Task: estimate the r2SCAN+rVV10 result for the reaction Al-N + NH3 → Al-NH2 + H-N of one molecule with one Al-N bond in vitreous Al3O3N (reacted structure, one 1.91 Å bond chosen as representative, attacked Al (1 O, 3 N), leaving N (4 Al, at 87°, 113° and 114° to the bond)) (remark: a learned potential made the glass; other bonds change too; the attacked bond doesn't fully break).
Answer: separation between the Al under attack and the departing N 2.06 Å, d(Al–N) between the attacked atom and the N from the molecule 1.93 Å, distance of the transferred hydrogen atom from the molecule's nitrogen atom 3.45 Å and internuclear distance r from the migrating H to the leaving-group N 1.05 Å